Calculated properties

compound, symmetry, case, theory, remark, result
W3ReS4Se4, Pmm2, -, optB88-vdW, -, DOS near E_F (about ±0.4 eV) 0.239 states/eV per atom; maximum site-projected spin moment 0.004 μ_B
CsCl2, I4/mmm, -, HSE06, -, theoretical smallest direct gap 4.102 eV
(110) SnCoGe surface, F-43m, 6.2 Å thick film, r²SCAN+rVV10, "doubtful: the k-mesh, or the interpolation on it, may be too coarse", DOS near E_F (about ±0.2 eV) 0.691 states/eV per atom
Zr5TaSb2, C2/c, "Pb_Sb, substituted fraction x = 1/8", r²SCAN+SOC, doubtful: it includes the strain energy of another functional's geometry, substitution energy 1.2 eV
HfZrVN3, Imm2, -, mBEEF, -, magnetic moment per atom 0.4 μ_B/atom
(110) W5Mo surface, P4/mmm, 6.7 Å thick film, EAM (force field), -, surface energy per unit area 2.5 J m⁻²
RuH, Fm-3m, "(110) surface, 11.2 Å film", LDA, -, theoretical band gap 0.0 eV
Ca2RhIn8, P4/mmm, "neutral In vacancy (site 3 of 3), 33-atom cell", LDA, -, DOS near E_F (about ±0.4 eV) 0.444 states/eV per atom
GaAl5N6, P3m1, "V_N^0 (site 6 of 6), 48-atom cell, μ_i = μ_i(pure element)", PET-OMat-S+D3(BJ) (machine-learned potential), -, formation energy 4.8 eV
AgCuZnGeTe4, I-4, "Au_Ag, substituted fraction x = 1/4", HISS, -, DOS near E_F (about ±0.4 eV) 0.022 states/eV per atom
orthorhombic V2O5, Pmmn, "Re_V, substituted fraction x = 1/8", PBEsol, doubtful, total spin magnetic moment of the cell 0.500 μ_B; maximum site-projected spin moment 0.146 μ_B
In3Al4P2As5, Cm, -, LDA, -, volume per atom 24 Å^3/atom
ZrAu, P4/nmm, "Ag_Au, substituted fraction x = 1/16", HSE06, doubtful: it includes the strain energy of another functional's geometry, substitution energy 0.8 eV
(110) TaIr surface, I4_1/amd, 9.6 Å thick film, r2SCAN, -, surface energy per unit area 2.9 J m⁻²
PbZrO3, Pbam, -, r²SCAN+rVV10, doubtful: it includes the strain energy of another functional's geometry, ΔH_f -2.8 eV atom⁻¹
Cu3SbSe4, I-42m, -, vdW-DF3-opt2, -, DOS near E_F (about ±0.4 eV) 0.379 states/eV per atom
Ba2GeO2Te2, P2_1/m, -, PBEsol, -, Debye characteristic temperature from elastic data 211.6 K
Sc5ZrIn4, P4/mmm, "(110) surface, 4.6 Å film", PBEsol, -, work function 3.7 eV
SrLaGaO4, I4mm, "(100) surface, 7.7 Å film", PBEsol, -, electron affinity (EA) 1.8 eV
(110) LuCrO4 surface, I4_1/amd, 4.9 Å thick film, HSE06, -, maximum site-projected spin moment 0.852 μ_B
FeRhAs2, Pmn2_1, -, PBEsol, -, theoretical band gap 0.0 eV
PbB2ZrO6, R-3, -, HISS, -, theoretical largest E_g near the Fermi energy 6.090 eV; theoretical ε(lowest unoccupied) − ε(highest occupied) 6.090 eV
BaNi2Si, Pmmn, "(100) surface, 10.0 Å film", PBEsol, -, surface energy per unit area 1.2 J m⁻²
Zn2Cr3AlSe8, R-3m, -, MACE-MPA-0 (machine-learned potential), -, ΔH_f -0.6 eV atom⁻¹
Cs2VCl4Br2, I4/mmm, "Ba_Cs, substituted fraction x = 1/8", vdW-DF, -, DOS near E_F (about ±0.4 eV) 0.417 states/eV per atom; spin polarization near the Fermi level 99.71 %; total spin magnetic moment of the cell 5 μ_B; maximum site-projected spin moment 1.333 μ_B
BaAg2Sn2, I4/mmm, "Ca_Ba, substituted fraction x = 1/5", PBEsol, -, substitution energy 0.7 eV
ScBi4SbTe9, Cm, "sheet, 2 layers", SevenNet-l3i5+D3(BJ) (machine-learned potential), -, energy of cleavage 0.4 J m⁻²
In3Ga2Al2As7, I-4m2, "V_As^0 (next to 2 Al and 2 In), 28-atom cell, μ_i = μ_i(pure element)", HSE06, doubtful: it includes the strain energy of another functional's geometry, formation energy 3.4 eV
ordered SnS1.75Te0.25, Pm, "In_Sn (site 2 of 4), 25% In doping", optB88-vdW, "doubtful: the average over energy may be far from the value at the Fermi level itself, and can even change the other way", DOS near E_F (about ±0.4 eV) 0.250 states/eV per atom
(10-10) Mg6ZnIn2 surface, P-62m, 7.0 Å thick film, mBEEF, -, DOS near E_F (about ±0.2 eV) 0.430 states/eV per atom
Mg2NiCu, Fm-3m, "Au substituting for Cu, 1 in 8", LAK, doubtful: it includes the strain energy of another functional's geometry, substitution energy -0.9 eV
SrAu3Ge, C2/m, "neutral Sr interstitial, 30-atom cell, from the pure elements", AM05, doubtful: it includes the strain energy of another functional's geometry, formation energy 0.0 eV